Calculated properties

We ran DFT (r2SCAN) on ScHf<sub>2</sub>Ir<sub>9</sub> in P4/mmm and found that its 3d-projected local density of states at the Fermi level per eV per scandium atom is 0.54, its 5d-projected local density of states at the Fermi level per eV per hafnium atom is 0.48 and its 5d-projected local density of states at the Fermi level per eV per iridium atom is 0.84.

When Er<sub>5</sub>Tl<sub>3</sub> in I4/mcm is calculated with DFT (r2SCAN), the Fermi-level DOS including spin-orbit effects is 0.44 per eV per atom.

When C<sub>11</sub>H<sub>12</sub>Cl<sub>2</sub>N<sub>2</sub>OS in P-1 is calculated with r²SCAN+rVV10, the mean Bader basin volume V<sub>Bader</sub> of C is 9.1 Å^3, the mean Bader basin volume V<sub>Bader</sub> of H is 6.0 Å^3, the mean Bader basin volume V<sub>Bader</sub> of O is 16.1 Å^3, the mean Bader basin volume V<sub>Bader</sub> of N is 13.9 Å^3, the mean Bader basin volume V<sub>Bader</sub> of S is 31.4 Å^3 and the mean Bader basin volume V<sub>Bader</sub> of Cl is 29.5 Å^3.

When SrLaMnTiO<sub>6</sub> in Pc is calculated with r²SCAN+U, the volume per atom is 12.1 Å3/atom.

We ran DFT (r2SCAN) on RaEu<sub>2</sub>F<sub>8</sub> in C2/m and found that its Eu 5d orbital occupancy per atom is 0.9, its occupied Eu 5d band center relative to the valence band maximum is -3.32 eV, its Eu 4f orbital occupancy per atom is 6.1, its occupied Eu 4f band center relative to the valence band maximum is -0.54 eV, its F 2p orbital occupancy per atom is 5.6 and its occupied F 2p band center relative to the valence band maximum is -2.50 eV.

We ran hybrid DFT (HSE06) on C<sub>7</sub>H<sub>9</sub>NO in Pc and found that its computed E<sub>g</sub> (direct) is 4.78 eV and its computed E<sub>gap</sub> with SO coupling is 4.68 eV.

When CsK<sub>3</sub>ZnBi<sub>2</sub> in P6<sub>3</sub>/mmc is calculated with r²SCAN+rVV10, the E<sub>hull</sub> is 0.0 meV/atom, the cohesive energy of the solid is 1.97 eV/atom, the calculated density is 4.13 g/cm³ and the formation energy per atom including spin-orbit coupling is -0.481 eV/atom.

We ran r²SCAN+rVV10 on C<sub>20</sub>H<sub>26</sub>N<sub>4</sub> in P-1 and found that its nearest-neighbour C–H distance is 1.08 Å, its nearest-neighbour C–N distance is 1.33 Å, its first-neighbor distance r(N–N) is 1.35 Å and its first-neighbor distance r(C–C) is 1.39 Å.

When Nb<sub>4</sub>Ru<sub>7</sub>Ge<sub>6</sub> in Im-3m is calculated with DFT (r2SCAN), the volume per atom is 15.1 Å3/atom.

When Mo2Fe3Si in P63/mmc is calculated with DFT (r2SCAN), the ΔE<sub>f</sub> is -0.18 eV/atom.

We ran r²SCAN+rVV10 on Ca<sub>3</sub>BiSb in Pmmn and found that its conduction-band density-of-states effective mass is 2.3 m_e, its N<sub>c</sub> at room temperature is 8.6e+19 cm^-3, its splitting between the lowest and second-lowest conduction bands is 0.00 eV, its hole effective mass m<sub>p</sub>* is 0.34 m_e, its hole density-of-states effective mass is 0.49 m_e and its N<sub>V</sub> (300 K) is 8.5e+18 cm^-3.

We ran DFT (r2SCAN) on Pr<sub>2</sub>Pd<sub>2</sub>Pb in P4/mbm and found that its ΔE<sub>f</sub> is -0.85 eV/atom.

When TlGeIBr2 in Cm is calculated with r²SCAN+rVV10, the average electron effective mass is 0.19 m_e.

When CaNiAs in P63/mmc is calculated with DFT (r2SCAN), the volume per atom is 19.3 Å3/atom.

We ran r²SCAN+rVV10 on C<sub>18</sub>H<sub>20</sub>N<sub>8</sub>O<sub>2</sub>Pd in P-1 and found that its average Bader charge of Pd is 0.68 e, its average Bader charge of C is 0.47 e, its average Bader charge of O is -1.17 e, its average Bader charge of N is -1.40 e and its average Bader charge of H is 0.22 e.

When Ta<sub>6</sub>NiRu<sub>5</sub> in Immm is calculated with DFT (r2SCAN), the interband part of Im ε(ω) at a photon energy of 3 eV is 23 and the interband part of Im ε(ω) at a photon energy of 5 eV is 14.

We ran r²SCAN+rVV10 on Ba<sub>3</sub>Sn<sub>2</sub>As<sub>4</sub> in P2<sub>1</sub>/c and found that its elastic constant C<sub>11</sub> is 68.5 GPa, its elastic constant C<sub>12</sub> is 20.6 GPa, its elastic constant C<sub>13</sub> is 28.9 GPa, its elastic constant C<sub>22</sub> is 70.8 GPa, its elastic constant C<sub>23</sub> is 30.7 GPa and its elastic constant C<sub>33</sub> is 59.7 GPa.

When Y<sub>2</sub>Te<sub>3</sub> in P2<sub>1</sub>/m is calculated with hybrid DFT (HSE06), the computed E<sub>g</sub> (direct) is 1.38 eV, the computed E<sub>gap</sub> with SO coupling is 1.12 eV and the computed smallest direct gap including spin–orbit coupling (SOC) is 1.12 eV.

We ran DFT (r2SCAN) on Ba<sub>2</sub>Ag<sub>3</sub>Zn<sub>4</sub>Ga in P-4m2 and found that its bulk modulus is 51 GPa.

When ScNi<sub>4</sub>Si in Cmmm is calculated with DFT (r2SCAN), the bulk modulus is 184 GPa.

When KPdAlF<sub>6</sub> in P312 is calculated with DFT (r2SCAN), the average electron effective mass is 46.00 m_e.

When Y3CuGa2Al3 in P-62m is calculated with DFT (r2SCAN), the reflectance at 450 nm is 52 %, the reflectance at 550 nm is 52 %, the reflectance at 633 nm is 54 % and the reflectance at 650 nm is 54 %.

When Ca2LuTaO6 in P21/c is calculated with DFT (r2SCAN), the computed E<sub>g</sub> (direct) is 4.42 eV and the computed E<sub>gap</sub> with SO coupling is 4.20 eV.

We ran DFT (r2SCAN) on Li3SbO3 in I-43m and found that its band-gap shift per unit pressure is -1.3 meV/GPa, its computed band-gap deformation potential dE_g/d ln V is 0.08 eV, its computed volume deformation potential of the minimum direct band gap is -0.10 eV and its B is 59.0 GPa.

We ran DFT (r2SCAN) on V<sub>5</sub>Co<sub>8</sub> in R-3m and found that its V 3d orbital occupancy per atom is 4.0, its normalized first moment of the occupied V 3d projected density of states about E<sub>F</sub> is -2.07 eV, its Co 3d orbital occupancy per atom is 7.8 and its normalized first moment of the occupied Co 3d projected density of states about E<sub>F</sub> is -2.77 eV.

When YMgNpO<sub>6</sub> in P-31c is calculated with r²SCAN shifted to the HSE06 gap with spin–orbit coupling, the zero-frequency electronic refractive index is 2.10, the ε<sub>∞</sub> is 4.40, the refractive index at a wavelength of 589 nm is 2.19, the birefringence Δn at long wavelengths is 0.083, the Δn(589 nm) is 0.098 and the direct-transition absorption onset at α = 1 × 10⁴ cm⁻¹ is 2.73 eV.

We ran DFT (r2SCAN) on Nb<sub>4</sub>FeRu<sub>5</sub> in C2/m and found that its Nb 4d orbital occupancy per atom is 4.1, its normalized first moment of the occupied Nb 4d projected density of states about E<sub>F</sub> is -3.14 eV, its Fe 3d orbital occupancy per atom is 6.7, its normalized first moment of the occupied Fe 3d projected density of states about E<sub>F</sub> is -2.29 eV, its Ru 4d orbital occupancy per atom is 7.3 and its normalized first moment of the occupied Ru 4d projected density of states about E<sub>F</sub> is -2.98 eV.

We ran DFT (r2SCAN) on MgCo3Ru3P4 in P-6m2 and found that its elastic shear modulus is 89.0 GPa, its modulus of elasticity is 234 GPa, its Poisson's ratio is 0.31, its calculated density is 7.63 g/cm³, its B is 205 GPa and its universal elastic anisotropy index is 0.55.

We ran r²SCAN+rVV10 on Pt<sub>2</sub>VSe<sub>3</sub> in P2<sub>1</sub>/m and found that its magnitude of m<sub>s</sub>(V) with SOC is 0.91 μ_B.

When CuIn<sub>2</sub>SeS<sub>3</sub> in P1 is calculated with DFT (r2SCAN), the bulk modulus is 37 GPa.

When Mn<sub>2</sub>O(PO<sub>4</sub>) in Pnnm is calculated with r²SCAN+U, the conduction-band density-of-states effective mass is 4.2 m_e, the N<sub>c</sub> at room temperature is 2.1e+20 cm^-3, the energy separation to the next conduction band of the same spin is 0.07 eV, the hole effective mass m<sub>p</sub>* is 2.9 m_e, the hole density-of-states effective mass is 4.9 m_e and the N<sub>V</sub> (300 K) is 2.8e+20 cm^-3.

When YbBeF4 in P21/c is calculated with DFT (r2SCAN), the ΔE<sub>f</sub> is -3.79 eV/atom.